* HfAl2F8 (space group C2/m, #12), -2% (010) biaxial strain: HSE06 calculated electronic band gap 3.96 eV
* C10H6Se2 (space group P-1, #2), +2% (001) biaxial strain: r2SCAN+D3(BJ) calculated electronic band gap 2.45 eV
* Mn2Hf3Si4 (space group C2/m): PBEsol calculated electronic band gap 0.00 eV
* YScC3N6 (space group Cm, #8): DD-PBE0 calculated electronic band gap 3.51 eV